Calculations on P63mc 4H-SiC with 6.25% O occupancy of the Si sublattice (3.0×10²¹ cm⁻³) (r2SCAN cell dimensions of the dopant-free crystal, periodic neutral dopants, k site 4-fold coordinated by C, local point group m, spin-orbit effects excluded) with LAK on r2SCAN geometries (remark: not checked against measurements; the structure may be peculiar to so small a cell; another form is close in energy, and other methods may prefer it; the valence band edge is ill-defined) yield a shift on doping of the fourth-lowest level into which the valence band edge splits of 0.489 eV and a spectral weight of the fourth-lowest level into which the valence band edge splits of 26 %.